Formula, Case, Functional, Remark, Internuclear distance of the arsenic-hydrogen bond [Å], Interatomic distance of the As-Pt bond (adsorbate to substrate) [Å], Height relative to the topmost heavy atom of the surface before adsorption [Å]
bare Pt(111), "As atom (bonded to 3 H, and to Pt of the surface) of intact adsorbed AsH3, coverage 0.94 per nm²", r2SCAN+rVV10, "at best metastable, as a reacted form is lower", 1.50, 2.33, 2.4